DFT results

Calculations on a neutral N-on-C antisite in Ti2Nb2CN3 (P4/mmm) (32-atom cell, from the pure elements) with PET-OMat-S (machine-learned potential) yield a defect formation energy of -1.22 eV.
Calculations on a neutral Ta-on-Nb antisite (site 1 of 5) in TaNb7AsP7 (P2) (32-atom cell, from the pure elements) with HSE06 (remark: doubtful: it includes the strain energy of another functional's geometry) yield a defect formation energy of 0.15 eV.
Calculations on a neutral missing In atom (4-fold site) in trigonal In$_{2}$CuAu$_{3}$Sn$_{3}$ intermetallic (P3m1, no. 156) (36-atom cell, from the pure elements) with vdW-DF-cx (remark: doubtful: it includes the strain energy of another functional's geometry) yield a defect formation energy of 1.00 eV.
Calculations on a neutral native As interstitial in triclinic In$_{3}$GaAs$_{3}$Sb (P1, no. 1) (32-atom cell, from the pure elements) with r²SCAN+D3(BJ) (remark: doubtful: it includes the strain energy of another functional's geometry) yield a defect formation energy of 1.75 eV.
Calculations on a neutral Si vacancy (4-fold site) in La2Ni4GaSi3 (P-4m2) (30-atom cell, from the pure elements) with PBEsol yield a defect formation energy of 2.86 eV.
Calculations on a neutral missing F atom in trigonal rubidium sodium mercury fluoride RbNaHgF$_{6}$ (P312, no. 149) (27-atom cell, from the pure elements) with SevenNet-l3i5 (machine-learned potential) yield a defect formation energy of 0.61 eV.
Calculations on a neutral missing O atom (site 7 of 7) in triclinic sodium pyrosulfate (Na$_{2}$S$_{2}$O$_{7}$) (P-1, no. 2) (44-atom cell, from the pure elements) with r2SCAN yield a defect formation energy of 2.49 eV.
Calculations on a neutral missing Pd atom (site 3 of 4) in tetragonal Hf$_{2}$MnPd$_{9}$ intermetallic (P4/mmm, no. 123) (24-atom cell, from the pure elements) with r2SCAN yield a defect formation energy of 2.10 eV.
With r2SCAN, we obtain for a neutral Mg-on-Sn antisite in MgZr2Sn (I4/mmm) (36-atom cell, from the pure elements) a defect formation energy of 1.99 eV.
With HSE06, we obtain for the point defect V_N^0 (site 1 of 5) in Ta5WCN5 (Pm) (24-atom cell, from the pure elements) (remark: doubtful: it includes the strain energy of another functional's geometry) a defect formation energy of 3.22 eV.
Calculations on a neutral Pb-on-Cd antisite in K2CdPbO4 (P2/m) (32-atom cell, from the pure elements) with HSE06 (remark: doubtful: it includes the strain energy of another functional's geometry) yield a defect formation energy of 1.03 eV.
Calculations on a neutral O vacancy (4-fold site) in Ca2BiSbO6 (R3) (40-atom cell, from the pure elements) with r2SCAN yield a defect formation energy of 4.24 eV.
With SevenNet-0 (machine-learned potential), we obtain for a neutral missing Ir atom in trigonal Ir$_{2}$Al$_{3}$ intermetallic (P-3m1, no. 164) (45-atom cell, Al-rich) a defect formation energy of -0.34 eV.
Calculations on a neutral Lu-on-Y antisite defect (site 1 of 2) in monoclinic lanthanum yttrium lutetium oxide LaY$_{2}$Lu$_{3}$O$_{9}$ (Cm, no. 8) (30-atom cell, from the pure elements) with PBEsol yield a defect formation energy of 0.19 eV.
Calculations on the point defect W_Al^0 (site 1 of 6) in TiNbW2Al12 (Pmmm) (32-atom cell, from the pure elements) with PET-OMat-S (machine-learned potential) yield a defect formation energy of 1.23 eV.
Calculations on a neutral missing Au atom (next to 6 Au and 8 Sc) in rhombohedral scandium gold germanide Sc$_{4}$Au$_{3}$Ge (R-3m, no. 166) (32-atom cell, from the pure elements) with r²SCAN+SOC (remark: doubtful: it includes the strain energy of another functional's geometry) yield a defect formation energy of 2.09 eV.